Calculated properties

Ru at the Σ7 (321)[-111] symmetric tilt grain boundary in bcc Mo, segregation site: most compressed Mo, boundary area per solute atom = 0.93 nm² by r2SCAN (remark: this method missed its lab check) => solute binding energy relative to a substitutional site in bulk Mo, negative if bound -0.98 eV
Cl at the Mo/TiN coincidence phase boundary, (110) plane of Mo against the Ti-terminated (111) plane of TiN, on the most open Mo position, 1 solute per 0.98 nm², 14:13 surface-cell ratio, 0.8° in-plane rotation, TiN under 0.2% and -2.7% strain by r2SCAN (remark: not checked against measurements; an idealized interface, with no sites tried inside the TiN) => solute binding energy relative to a substitutional site in bulk Mo, negative if bound -1.62 eV
Mn at the coincidence interface of Mo(110) with β-Si3N4(0001), one solute atom per 1.05 nm², matched at 15:2 surface cells, rotated by 19.5°, Si3N4 strained by 3.6% and 1.5% by PBEsol (remark: not checked against measurements; an idealized interface, with no sites tried inside the Si3N4) => solute segregation energy to the lowest-energy site from a substitutional site in bulk Mo (negative if bound) -0.68 eV